When one added atom of cobalt in nickel monosilicide in Pnma (occupying a Ni site after displacing its Ni atom) is calculated with r2SCAN, the Bader charge on Co is -0.68 e, the local magnetic moment on Co is 0 μ_B, the Ω_rel is 12.0 Å3, the closest Co-Si contact is 2.22 Å and the closest Co-Ni contact is 2.32 Å. When Co migration by the interstitial mechanism in Pd2Si in P-62m is calculated with r2SCAN, the Bader atomic charge of cobalt in the transition-state configuration is 0.23 e, the magnetic moment of Co at the transition state is 1.73 μ_B, the V_rel (saddle point) is 24.0 Å3, the shortest Co-Si interatomic distance at the saddle point is 2.34 Å and the shortest Co-Pd interatomic distance at the saddle point is 2.52 Å. When a Co atom (bonded to 6 C, and to 3 Ir of the surface) of intact adsorbed CoCp2 on uncovered (111) face of iridium (surface coverage 0.98 nm⁻²) is calculated with r2SCAN on r2SCAN+rVV10 geometries (remark: partly dissociated, with a bond stretched by over 18%; may be in another magnetic state), the initial-state Bader charge of Co (no core hole) is 0.58 e, the Bader charge of Co with the core hole (hole charge included) is 0.42 e and the Bader electrons gained by the adsorbate upon core-hole creation (overestimates the charge transfer) is 1.08.